one NH3 molecule on free-standing monolayer h-BN with a six-atom hole (one ring) whose 6 rim atoms each carry one H by rev-vdW-DF2 on r²SCAN+rVV10 geometries (remark: r2SCAN+rVV10 missed its lab check on the few such cases measured; the gas bonds to the opening on its way, and may stay there; the molecule can also react with the sheet; partly strain, at r2SCAN+rVV10's lattice constant) -> ΔE (free gas → permeation TS) 1.14 eV, energy difference between the permeation transition state and the physisorbed state 1.36 eV
one NH3 molecule on free-standing graphene with a ten-atom hole (two fused rings) whose 8 rim atoms each carry one H by rev-vdW-DF2 on r²SCAN+rVV10 geometries (remark: r2SCAN+rVV10 missed its lab check on the few such cases measured; partly strain, at r2SCAN+rVV10's lattice constant) -> ΔE (free gas → permeation TS) 0.062 eV, energy difference between the permeation transition state and the physisorbed state 0.37 eV
single Ar atom on free-standing nanoporous graphene (one hexagon of six C atoms removed, 6 pore-edge atoms substituted by O) by RPBE-D3(0) on r²SCAN+rVV10 geometries (remark: r2SCAN+rVV10 missed its lab check on the few such cases measured; partly strain, at r2SCAN+rVV10's lattice constant) -> ΔE (free gas → permeation TS) 0.58 eV, energy difference between the permeation transition state and the physisorbed state 0.67 eV